Computed values

fivefold site on the (011̄2) surface of GaF₃, reaction Ga(NH2)* + 2 F* → Ga vacancy + GaF2(NH2)(g) at a top Ga atom (originally bonded to 5 F), A = 2.01 nm² per surface cell by ωB97M-V//r²SCAN+rVV10 (remark: not checked against measurements) -> etch product desorption energy 5.19 eV